DFT results

Formula & Symmetry & Theory & Formation energy from the elements [eV per atom] \\
\hline
Sr3Ag4Sn4 & Immm & r2SCAN meta-GGA & -0.46 \\
HfTi2Mo & Immm & r2SCAN meta-GGA & -0.05 \\
Sc4AuInC2 & P-6m2, hexagonal & r2SCAN meta-GGA & -0.69 \\
NiRhZnSn & F-43m, cubic & r2SCAN meta-GGA & -0.29 \\
Sc3CoGa3Si2 & P-62m, hexagonal & r2SCAN meta-GGA & -0.68 \\
FeRu5Al4 & P4/mmm, tetragonal & r2SCAN meta-GGA & -0.57 \\
Cs3AuTe2 & R-3c, rhombohedral & r2SCAN+rVV10 & -1.02 \\
Ag6GaSb & P4/mmm, tetragonal & r2SCAN meta-GGA & 0.04 \\
Ge(SH)2S & Imm2, orthorhombic & r2SCAN+rVV10 & -0.26 \\
Cd2TeO5 & C2/c, monoclinic & r2SCAN meta-GGA & -1.25 \\
Y2Sc4Ga3C3 & C2/c & r2SCAN meta-GGA & -0.64 \\
YHf2Co2 & I4/mmm & r2SCAN meta-GGA & -0.14 \\
NpTi2O6 & C2/m, monoclinic & r2SCAN+U & -3.44 \\
C4H8Cl2GeO2 & C2/c, monoclinic & r2SCAN+rVV10 & -0.46 \\
SrCaCu2 & R3m, rhombohedral & r2SCAN+rVV10 & -0.06 \\
AgPbICl2 & P21/m & r2SCAN+rVV10 & -0.93 \\
K2InPu3O12 & C2, monoclinic & r2SCAN meta-GGA & -2.35 \\
Rb2SnF8 & C2/m & r2SCAN meta-GGA & -2.44 \\
Cs3PuO4(OH)2·H2O & P21/c, monoclinic & r2SCAN+U & -1.82 \\
ZnMn4S8 & R-3m, rhombohedral & r2SCAN meta-GGA & -0.80 \\
Fe6PdPt5 & Immm & r2SCAN meta-GGA & -0.31 \\
RhIr2InB & P4/mmm, tetragonal & r2SCAN meta-GGA & -0.25 \\
YPaGe2O8 & I-4m2 & r2SCAN meta-GGA & -2.90 \\
BaSr2MnBr8 & P2/m, monoclinic & r2SCAN+U+rVV10 & -2.08 \\
Mg4Ag15Al & P4/mmm, tetragonal & r2SCAN meta-GGA & -0.10 \\
TlOsOCl4 & C2/m, monoclinic & r2SCAN+rVV10 & -0.99 \\
BaZnAl & Cmcm & r2SCAN+rVV10 & -0.23 \\
Sc2Nb4Sn3C3 & C2/c & r2SCAN meta-GGA & -0.63 \\
Ti2Pt9Zn & P4/mmm & r2SCAN meta-GGA & -0.79 \\
CuTaO3 & Pnma, orthorhombic & r2SCAN meta-GGA & -2.22 \\
Tl2NiFeF6 & I4/mmm & r2SCAN+U & -2.25 \\
Rh5ZnGa6 & Immm & r2SCAN meta-GGA & -0.58 \\